{"formula": "Nb3CrN4", "sg": "R-3m", "case": "on the lattice of Hf3CrN4", "xc": "SCAN+rVV10", "near-E_F spin polarization [%]": 3.99}
{"formula": "AgSn2Sb", "sg": "R-3m", "case": "(0001)-plane biaxial strain: -0.5%", "xc": "PBEsol", "volume [Å^3/atom]": 25.3}
{"formula": "GaAl2Bi3", "sg": "P3m1", "xc": "PBEsol", "bulk modulus [GPa]": 43}
{"formula": "Ti2V3Rh", "sg": "R-3m", "case": "at the lattice parameters of Hf2V3Rh", "xc": "PBEsol", "density of states within about 0.2 eV of the Fermi energy [states/eV per atom]": 0.710, "G_H [GPa]": 58.41, "isotropic Young's modulus in the Voigt–Reuss–Hill (VRH) scheme [GPa]": 152.4, "C11 [GPa]": 194.2, "C12 [GPa]": 83.65, "C13 [GPa]": 100.5}
{"formula": "Hf2Rh2GaAl", "sg": "P-6m2", "xc": "PBEsol", "frequency of the lowest Γ-point optical mode (negative values denote imaginary frequencies) [cm-1]": 45.70}
{"formula": "C4H12Br4FeP", "sg": "F-43m", "case": "(001)-plane biaxial strain: -1%", "xc": "HSE06+D3", "largest on-site spin moment [Bohr magnetons]": 3.948, "total energy per atom referenced to zero strain [meV atom⁻¹]": 0.315, "mean in-plane stress σ_∥ (positive = tensile) [GPa]": -0.154}
{"formula": "ilmenite nickel(II) titanate", "sg": "R-3", "case": "-1% strain applied along the [0001] axis", "xc": "vdW-DF2", "calculated E_gap [eV]": 1.06}
{"formula": "Zr2Fe2RhPdAl2", "sg": "P-4m2", "case": "at the lattice parameters of Ti2Fe2RhPdAl2", "xc": "HSE06", "calculated E_gap [eV]": 0.00}
{"formula": "W2Mo2NbCrC6", "sg": "Cm", "case": "-3.6% biaxial strain in the (001) plane, other dimensions held", "xc": "optB88-vdW", "density of states within about 0.4 eV of the Fermi energy [states/eV per atom]": 0.332}
{"formula": "K2SrPbSi2O7", "sg": "P3", "xc": "MN12-SX", "E_onset (α = 10 μm⁻¹) [eV]": 4.898, "reflectivity R(λ = 589 nm) [%]": 7.490, "index of refraction at 589 nm": 1.754, "optical constant k at λ = 589 nm": 0.000, "index of refraction at 193 nm": 1.926, "optical constant k at λ = 193 nm": 0.559}
{"formula": "Sc3InO6", "sg": "R3", "case": "at the lattice parameters of Sc3VO6", "xc": "HSE06", "calculated E_gap [eV]": 6.01}
{"formula": "MoCo2Ni", "sg": "I4/mmm", "xc": "MACE-MPA-0 (machine-learned potential)", "G_H [GPa]": 139.2, "isotropic Young's modulus in the Voigt–Reuss–Hill (VRH) scheme [GPa]": 355.1, "C11 [GPa]": 416.3, "C12 [GPa]": 191.6, "C13 [GPa]": 186.9, "C33 [GPa]": 410.4}
{"formula": "MgSiCo2", "sg": "Fm-3m", "xc": "LAK", "formation energy from the elements [eV per atom]": -0.07}
{"formula": "C6H9GaF3NO", "sg": "P21/c", "xc": "rVV10", "remark": "doubtful", "hole effective mass (harmonic mean over directions) [m₀]": 3.756}
{"formula": "MnFe3Ga4", "sg": "P4/mmm", "xc": "PBEsol", "C44 [GPa]": 127.7, "Poisson's ratio (Hill)": 0.299, "polycrystalline longitudinal sound velocity [km/s]": 5.833, "polycrystalline shear wave velocity [km/s]": 3.125, "elastic Debye temperature θ_D [K]": 455.9}
{"formula": "CoAlPb", "sg": "Pnma", "xc": "PET-OMat-S (machine-learned potential)", "G_H [GPa]": 37.45, "isotropic Young's modulus in the Voigt–Reuss–Hill (VRH) scheme [GPa]": 97.79, "Poisson's ratio (Hill)": 0.305, "polycrystalline longitudinal sound velocity [km/s]": 3.850, "polycrystalline shear wave velocity [km/s]": 2.038, "elastic Debye temperature θ_D [K]": 258.8}